(101) surface of α-cristobalite SiO2 with 4.9 Q³ silanols/nm², band of the symmetric Ga-C stretch of CH3 bonded to Ga (one mode per cell) at the reacting site after the step Hf-O-H* + GaMe3 → Hf-O-GaMe2* + CH4 (earlier: HfCl4 binds at O-H and loses Cl as HCl, then H2O replaces the grafted group's Cl with OH, releasing HCl (three times)), 1.6 nm² supercell by r2SCAN+rVV10 (remark: such values missed their lab check in r2SCAN+rVV10; the product may have lower forms) => band position (harmonic approximation) 542 cm-1, harmonic frequency of the deuterated isotopologue (D replacing H) 493 cm-1
CaF2 [Fm-3m], O on F's site next to interstitial F, charge -1, C3v symmetry, local vibrational mode: the highest of 3, shared by the defect's O and F by HSE06 at r2SCAN's lattice => harmonic wavenumber ν̃ 463 cm-1
2H-tungsten diselenide [P6_3/mmc, no. 194], Cl incorporated on the Se sublattice paired with O incorporated on the Se sublattice (ClSe–OSe), 2H polytype, at the measured lattice, charge 0, Cs symmetry, local vibrational mode: the 3rd highest of 4 by hybrid DFT (HSE06) => harmonic mode frequency ω (72-site supercell, Brillouin zone sampled at one point) 499 cm-1
hafnia [Pca2_1, no. 29], Si incorporated on the Hf sublattice paired with the O self-interstitial (Si_Hf–O_i), charge +2, at a 3-fold site of O, C1 symmetry, local vibrational mode: the 3rd highest of 4 by RPBE at r2SCAN's lattice (remark: its lab check passed, but had no case like this) => harmonic wavenumber ν̃ 848 cm-1